Calculated properties

ScZnInO4 (R3m), neutral Zn-on-Sc antisite, 28-atom cell by PBEsol (remark: doubtful: the moment doesn't fit the electron count, so bands are partly filled on this k-mesh) → net μ<sub>spin</sub> per cell 0.870 μ_B, maximum local spin moment 0.180 μ_B
monoclinic AlBNAs (Cm), Sn atom occupying an As lattice site (Sn<sub>As</sub>), doped with 25% tin, biaxially strained by -1.5% in the ordered crystal's own (10-10) plane by PBE → computed HOMO-LUMO energy gap ΔE<sub>HL</sub> 0.000 eV
trigonal AlBN<sub>2</sub> (11-20) surface (P3m1), 5.7 Å thick by vdW-DF-cx → ionisation energy 5.36 eV
monoclinic AgCd<sub>2</sub>CCl (Pm), neutral Cl interstitial (Cl<sub>i</sub>), 30-atom supercell by LDA (remark: doubtful: the moment doesn't fit the electron count, so bands are partly filled on this k-mesh) → net μ<sub>spin</sub> per cell 0.695 μ_B, maximum local spin moment 0.102 μ_B